- amorphous In-Ga-Zn-O (In:Ga:Zn = 1:2:1), O atom (bonded to 1 In and 2 Ga; 3.48 Å from the defect) at an O vacancy holding one H (charge -1; as H on metal; the missing O was bonded to 2 In and 1 Ga; nearest metals Zn at 1.6 Å, Ga at 1.7 Å, In at 2.3 Å, In at 2.5 Å and In at 3.7 Å): HSE06 on r2SCAN geometries (remark: such values missed their lab check; a learned potential made the glass; metals trap two of the electrons, and in HSE06 such forms are almost never as stable as charge +1) C_Q(¹⁷O) 5.26 MHz
- hydrogen interstitial in the subsurface region of Ru(0001), most stable subsurface site at depths of 2.15 to 4.3 Å, 1.7 H per nm²: RPBE on rescaled rev-vdW-DF2 geometries absorption energy of H relative to ½ H2(g) (negative = exothermic) 0.49 eV
- uncovered (110) face of tungsten, O atom (bonded to C and Si, and to 2 W of the surface) of intact adsorbed Si(OEt)4, coverage = 0.88/nm2: RPBE ΔSCF on r2SCAN+rVV10 geometries (remark: its lab check passed, but had no case like this; partly dissociated, with a bond stretched by over 18%; at best metastable, as a reacted form is lower) O 1s BE (vs. EF, one-point calibration to experiment) 532.19 eV
- cyclo[C(CH3)CH(SiI2)CHCHCH] adsorbed on Sc/Si-terminated ScSi(010) (axes c < a < b): rev-vdW-DF2 (remark: some starts fell apart, so it may be short-lived) shortest C–Sc bond length between adsorbate and surface 2.46 Å, shortest H–Sc bond length between adsorbate and surface 2.27 Å, shortest I–Sc bond length between adsorbate and surface 2.97 Å, r_max(C–C), adsorbate-internal bonds 1.50 Å, adsorbate C–H bond length 1.17 Å, adsorbate C–Si bond length 1.98 Å
- the reaction Rh(C2H4)2(acac)* → Rh(CH3C(O)CHC(CH2)O)(C2H4)2* + H* on Rh(111) precovered with 15.9 Si per nm², 1.57 nm² cell, acac: acetylacetonate: rev-vdW-DF2 breaking C-H bond distance at the TS 2.09 Å, rigid-slab imaginary frequency at the first-order saddle point, given as a positive number 61 cm-1, net QTAIM charge on the adsorbate in the transition state -0.64 e, ZPVE correction to the forward barrier height -0.17 eV
- amorphous In-Ga-Zn-O (In:Ga:Zn = 4:2:3), O atom (neighbours Ga at 1.83 Å (which has 4 O), Zn at 1.96 Å (4 O), In at 2.10 Å (5 O)), defect-free quenched configuration #6, spectral broadening 1 eV, measured ZnO peak used as the energy calibration standard: LAK with a full core hole on r2SCAN geometries (remark: such values missed their lab check; a learned potential made the glass) E_onset (O K-edge, σ = 0.25 Mb) 531.98 eV, O K-edge XAS intensity-weighted average energy (IWAE, 528–548 eV) 538.43 eV, location of the 1st of 4 maxima in the O K-edge absorption cross-section 535.0 eV, O K-edge absorption peak energy (2nd of 4 peaks) 538.4 eV, O K-edge absorption peak energy (3rd of 4 peaks) 541.2 eV, photon energy of the 4th of 4 absorption maxima at the oxygen K edge 545.4 eV
- non-crystalline GeO2, one He atom, at one cell's bottleneck, in a ring of 7 Ge and 7 O atoms, centred 1.95 Å from the nearest atom of the undisturbed glass, closest contact He to O 2.32 Å: r2SCAN on r2SCAN+rVV10 geometries (remark: not checked against measurements; a learned potential made the glass) activation energy of permeability (peak of the lowest-barrier path across the glass, gas-phase reference) 0.47 eV, ETS − E_min for diffusion (TS: highest point of the easiest path through the glass, min: lowest-energy site) 0.45 eV
- low-density a-InGaZnO4 model with ρ = 4.75 g·cm⁻³, O atom (neighbours Ga at 1.84 Å (which has 4 O), In at 2.12 Å (3 O), Zn at 2.13 Å (4 O), In at 2.21 Å (6 O); 3.18 Å from the defect) at an O vacancy holding one H (charge -1; as H on metal; the missing O was bonded to 3 In; nearest metals In at 1.7 Å, In at 1.7 Å, In at 2.2 Å, Zn at 3.1 Å and Zn at 3.3 Å): LAK on r2SCAN geometries (remark: such values missed their lab check; a learned potential made the glass; it may ionize in a larger cell; metals trap two of the electrons, and in HSE06 such forms are almost never as stable as charge +1) C_Q(¹⁷O) -1.40 MHz, ηQ 0.10
- first intermediate in the wet H2O2 etch of MoO3, cleaving the Mo-O bond of the cluster model MoO2(OH)-OMoO2OH in aqueous solution with the O-O bond of H2O2 retained, 3 further explicit waters, etchant at 1 mol/L, a path on which the metal first binds the new group; at this point: with the bond whole and a new group other than water on the metal: B3LYP-D4/C-PCM Mo-O bond distance (bond to the leaving group) 1.941 Å
- Mo (Im-3m), ordered alloy with Pd on 1 of 16 Mo sites, Mo15Pd (Pm-3m), neutral cell, [100] uniaxial tension with lateral and shear stresses relaxed: DFT (PBEsol) (remark: not checked against measurements; earlier instabilities weren't tested) ideal tensile strength σ_ideal at the first Cauchy stress maximum 22.0 GPa, engineering tensile strain at peak stress 11.2 %, relative change in theoretical tensile strength σth vs. the pure host -27.1 %
- clean (0001) surface of β-Si3N4, surface Si atom (bonded to 3 N, and to N of the adsorbate; 0.2 Å below the adsorbate-free surface's top heavy atom) beside intact adsorbed SiMe3(NHSiMe3), coverage = 0.67/nm2: HSE06 ΔSCF on r2SCAN+rVV10 geometries (remark: its lab check passed, but had no case like this; the surface is metastable, as it has a lower form; at best metastable, as a reacted form is lower) Si 2p3/2 BE (vs. E_vac of the adsorbate-free surface, one-point calibration to experiment) 107.05 eV, Si 2p3/2 BE shift from the substrate signal 0.24 eV
- reaction Ti(C6H6)2(g) + 14 H2(g) + 2 SiH4(g) → TiSi2(s) + 12 CH4(g): ωB97M-V with measured sublimation enthalpies and rev-vdW-DF2's formation energy of the solid (remark: this method missed its lab check) reaction enthalpy ΔH at T = 298 K -14.40 eV
- an α-In2Se3-type monolayer of Ga2Se2Te (Se-Ga-Se-Ga-Te from the bottom), relaxed from a polar start, fourfold metal below and sixfold above: DFT-LDA (remark: not checked against measurements) lattice constant 3.850 Å
- third transition state in the aqueous cleavage of the Si-N bond of Si(NHSiH3)(OH)2-NHSiH3 (a cluster model of silicon nitride) by HF2⁻ with NH4⁺, 3 further explicit waters, etchant at 1 mol/L, its parts already together, associative path; at this point: Si-N breaks: ωB97M-V/SMD//B3LYP-D4 Si-N Wiberg bond order (bond to the leaving group) 0.25, IAO net charge q(Si) of the central atom 1.87 e, charge of the departing N atom in the intrinsic atomic orbital basis -0.97 e
- dissociation of adsorbed SiI3 into adsorbed SiI2 and I on Ni/Si-terminated NiSi(010) (b < a < c setting): rev-vdW-DF2 (remark: not checked against measurements; an adsorbate has partly split) reaction energy E_rxn, non-interacting separate adsorbates -0.70 eV
- F-doped amorphous In-Ga-O (one F_O, In:Ga = 1:2), site: O, original coordination: 4 Ga (1.88, 1.94, 2.03, 2.07 Å): hybrid DFT (HSE06) (remark: a learned potential made the glass; not checked against measurements; one site in one model) Fermi level, counted upwards from the conduction band minimum, at which the ion takes two electrons and parts into a neutral O vacancy and a distant ion (charge +1) 0.36 eV